Computed values

## monoclinic P21/c Hf0.5Zr0.5O2 with 12.5% cation-site La doping and 3.12% of O sites vacant for charge compensation, clamped to the polar phase's (001) plane at 0% biaxial strain, in its own lowest orientation, one quasi-random Hf14Zr14La4O62 cell
DFT (LDA) results
remark: not checked against measurements
theoretical band gap (counting any defect levels): 3.6 eV

## HfI4 adsorbate on a dried a-SiO2 slab with strained, exposed Si and 1.4 free OH groups/nm², coverage 0.69 per nm², reacted: its Hf on 1 O, 1 of its I on 1 Si, inserted into a surface bond, and in the surface 1 Si-O bond opened
r2SCAN+rVV10 results
remark: this method missed its lab check; one small patch, and a learned potential made the glass; the surface is metastable, as it has a lower form; other products may be lower
reactive adsorption energy from the gas (negative if exothermic): -1.40 eV

## amorphous HfO2 with 6.7 OH per nm², reaction O-H* + Mo(C6H6)2 → O-Mo(C6H6)(C6H6·H)*, 1.19 nm² cell
HSE06-D3(BJ)//r2SCAN+rVV10 results
remark: r2SCAN+rVV10 missed its lab check on barriers; a lower path may exist; one patch of a glass that a learned potential made
activation barrier (from the adsorbed state): 1.95 eV

## H at an interstitial site in amorphous In-Zn oxide (In:Zn = 1:5 at. ratio), mean over sites, Fermi level at the conduction band minimum, against ½H2
HSE06 (relaxed in HSE06) results
remark: a learned potential made the glass; not checked against measurements
formation energy (charge +1): -0.83 eV
formation energy (charge -1, counting only the hydride at -1): 1.09 eV

## gas-phase reaction Zr(NMe2)3(OiPr) → Zr(NMe2)3 + OiPr
r2SCAN-D4//PBE0-D3(BJ) results
remark: not checked against measurements
bond dissociation enthalpy at 298 K: 464.5 kJ/mol

## third transition state in the aqueous cleavage of the B-O bond of B(OH)2-OB(OH)2 (a cluster model of B2O3) by acid hydrolysis with H3O⁺, 3 further explicit waters, etchant at 1 mol/L, associative path; at this point: B-O breaks and H transfer
ωB97M-V/SMD//B3LYP-D4 results
B-O Wiberg bond order (bond to the leaving group): 0.30
intrinsic atomic orbital charge on the central B: 0.95 e
intrinsic atomic orbital charge on the leaving O: -0.66 e

## N/MoSi2(110) (atomic adlayer, tetragonal substrate, Mo/Si termination), 1.25 nm² cell
optB88-vdW//rev-vdW-DF2 results
remark: not checked against measurements
mean formation energy per adsorbate (0.8 per nm², against N2(g)): -1.38 eV
mean formation energy per adsorbate (2.4 per nm², against N2(g)): -1.28 eV

## wurtzite AlN in P63mc, vacancy of N next to interstitial H, charge +2, atom: Al with 3 N at 1.83 to 1.84 Å, 2.0 Å from the defect
HSE06 ΔSCF on r2SCAN geometries results
remark: such values missed their lab check, which had only other elements; the H fills the vacancy
core-level Al 2p binding-energy shift (relative to the perfect crystal): 1.69 eV

## otherwise H-covered Si(001)-2×1, reaction Si4H10(g) → Si2H5* + Si2H5* (dissociative adsorption) at the two atoms of one dimer (bare Si and bare Si), 2.36 nm² cell
rev-vdW-DF2//r2SCAN+rVV10 results
remark: r2SCAN+rVV10 missed its lab check on barriers; a lower path may exist
activation barrier (from the adsorbed state): 0.89 eV
transition-state energy (relative to the separated reactants): 0.14 eV
reverse barrier: 2.80 eV
overall barrier (largest rise from any state to a later one): 0.89 eV

## H at the Σ3 (111)[1-10] symmetric tilt grain boundary (coherent twin) in fcc Rh, interstitial, 5.33 solute atoms per nm²
PBEsol + Landauer transport results
remark: the same calculation in r2SCAN missed its lab check on pure metals' clean boundaries; the solute hardly binds there; the solute's site lies off the boundary plane; may not be converged
specific resistance added to the clean boundary's: 0.0205 fΩ m²
specific resistance: 0.0985 fΩ m²
mean electron reflection probability: 17.8 %
Landauer conductance per area: 1.807 ×10¹⁵ S/m²

## reaction 2 Rh(acac)3(g) + 9 Al(CH3)3(g) → Rh2Al9(s) + 6 CH3CHCH2(g) + 6 C2H4(g) + 15/2 C2H2(g) + 12 CO(g) + 24 H2(g), acac: acetylacetonate
RPBE//rev-vdW-DF2 results
remark: this method missed its lab check, putting depositions too far uphill
electronic reaction energy: 35.77 eV
reaction free energy with each gas at 1 bar (200 °C): 2.45 eV
reaction free energy with each gas at 1 bar (300 °C): -3.30 eV
reaction free energy with each gas at 1 bar (400 °C): -9.05 eV

## elementary step AlHI2* + * → AlI2* + H* on Mo(110)
RPBE//rev-vdW-DF2 results
remark: no saddle, as the path falls straight to the products; a reactant or product has no intact minimum; further bonds break past the saddle
energy of the proposed path's top relative to the gas-phase reactant: -2.67 eV